## the transition state for diffusion of F into the Co/Si-terminated CoSi(100) surface, the most weakly bound atom of an adsorbed layer of 5.1 F atoms/nm² (4 per cell), with the others left on the surface, between its most stable site on the surface and that up to 2.15 Å deep
rev-vdW-DF2 results
remark: the saddle leads to a state with another adatom moved
F height above the topmost atoms of the clean surface: -1.04 Å
F–Si NN distance: 1.81 Å
F–Co NN distance: 1.93 Å
minimum separation between this F and the remaining F adatoms: 3.93 Å
Bader charge on F: -0.87 e

## interstitial F impurity in the subsurface of Rh(211) (stepped), F: 1.4 at./nm², strongest-binding site ≤ 2.15 Å deep
rev-vdW-DF2 results
remark: a host atom moved far off its site
F height above the topmost atoms of the clean surface: -1.98 Å
F–Rh NN distance: 2.05 Å
Bader charge on F: -0.64 e